Simulation summary

formula, system, functional, shortest central atom–ligand distance d(Ti–O) [Å], longest Ti(center)–O(ligand) distance [Å], narrowest O–Ti–O angle [deg], largest angle subtended at Ti by two O atoms [deg]
gaseous Ti(OMe)4(OMe2)⁻, "doublet, anion of: (dimethyl ether)tetramethoxotitanium", ωB97X-D3(BJ), 1.932, 2.367, 81, 179